formula	space group	case	functional	result
tetragonal VLaO4	I4_1/amd	chromium atom occupying a vanadium lattice site (Cr_V)	HSE06	(0/+1) thermodynamic transition level above the valence band edge 2.49 eV; donor ionization energy (0/+1) 2.10 eV; acceptor ionization energy (-1/0) 3.07 eV; (-1/0) thermodynamic transition level below the conduction band edge 1.52 eV
stibioclaudetite (SbAsO3)	-	selenium atom occupying an arsenic lattice site (SeAs)	r²SCAN+rVV10 with HSE06 band edges	(-1/+1) thermodynamic transition level above the valence band edge 2.59 eV; (-1/+1) thermodynamic transition level below the conduction band edge 1.91 eV; (-3/-1) thermodynamic transition level above the valence band edge 3.38 eV; (-3/-1) thermodynamic transition level below the conduction band edge 1.12 eV